DFT results

We ran DD-PBE0 on HSE06 geometries on the v_Zn-Cu_Zn associate in zincite (ZnO) (charge state -1, S = 1, approximately Cs symmetry) and found that its net unpaired spin on all copper atoms combined is 0.97 electrons, its net unpaired spin on all oxygen atoms combined is 1.00 electrons and its net unpaired spin on all zinc atoms combined is 0.03 electrons.